When CuMn2InTe4 (I-42m) is calculated with PBEsol, the polycrystalline P-wave velocity is 3.394 km/s, the shear sound speed (polycrystalline) is 1.601 km/s and the Debye characteristic temperature from elastic data is 174.4 K.